Computed values

Ta3NbFe2 (space group P4/mmm); r2SCAN meta-GGA; net magnetic moment 0.00 μB per atom
SrKF₃ (space group Pnma, No. 62); r2SCAN meta-GGA; energy above hull 63 meV/atom; cohesive energy 4.71 eV/atom; density 3.23 g/cm³
GaPd₂La₅ (space group I4/mcm, No. 140); r2SCAN meta-GGA; electrons per atom (filled shells, La 5d) 2.1; band centre from the Fermi level (filled shells, La 5d) -1.57 eV; electrons per atom (filled shells, La 4f) 0.1; band centre from the Fermi level (filled shells, La 4f) -1.44 eV; electrons per atom (filled shells, Pd 4d) 9.2; band centre from the Fermi level (filled shells, Pd 4d) -3.52 eV
IrRh₅Zr₆ (space group Immm, No. 71); r2SCAN meta-GGA; interband ε2 (3 eV) 11; interband ε2 (5 eV) 12
wurtzite AlN (space group P6₃mc, No. 186); r2SCAN meta-GGA; distance to the next valence band 0.13 eV
Mg5Pt (space group Cmcm); r2SCAN meta-GGA; interband ε2 (0.5 eV) 118; interband ε2 (0.75 eV) 78; interband ε2 (1 eV) 51; interband ε2 (1.25 eV) 33; interband ε2 (1.5 eV) 23; interband ε2 (2 eV) 11
C₈H₄CuN₂O₄ (space group Pnma, No. 62); r2SCAN+rVV10; elastic constant (C44) 4.8 GPa; elastic constant (C55) 15.0 GPa; elastic constant (C66) 0.7 GPa
TiLi₄F₇ (space group Imm2, No. 44); r2SCAN+U; mean Bader charge (Li) 0.91 e; mean Bader charge (Ti) 2.23 e; mean Bader charge (F) -0.84 e